Simulation summary

crystal & system & method & remark & energy difference between the polarities (polarized up minus down) [J/m²] \\
\hline
wurtzite AlN(0001) sandwiched between short-circuited Ru(0001) electrodes & 8 cation planes thick, hcp Ru strained to fit the film, abrupt single-domain model, with 1/3 H added for each outermost cation at its top interface & PBEsol on r2SCAN+rVV10 geometries & not checked against measurements & -0.40 \\
short-circuited capacitor of tetragonal P4mm PbZr0.5Ti0.5O3(001) with TiN(001) electrodes & 16 cation planes thick, ending in (Zr,Ti)O2 below and PbO above, ordered alloy, rock-salt TiN strained to fit the film, abrupt single-domain model & LDA on r2SCAN+rVV10 geometries & not checked against measurements; the electrode is strained by up to 5.5% & 0.81 \\
a shorted capacitor of polar (Pca21) Hf0.5Zr0.5O2 (001) between O-ended IrO2(100) electrodes & 8 cation planes thick, ordered alloy, rutile IrO2 strained to fit the film, abrupt single-domain model, polarization counted from cubic fluorite, with 1/2 O added and 1/2 H added for each outermost cation at its top interface & PBEsol on r2SCAN+rVV10 geometries & not checked against measurements & -0.89 \\
MFM capacitor of tetragonal (P4mm) PbTiO3 (001) with its Ni-terminated NiAl(001) top and bottom electrodes shorted & 16 cation planes, lower termination TiO2, upper termination PbO, CsCl-structured NiAl electrodes epitaxially strained to the film, no intermixing, single domain & r2SCAN+rVV10 & not checked against measurements & -0.60 \\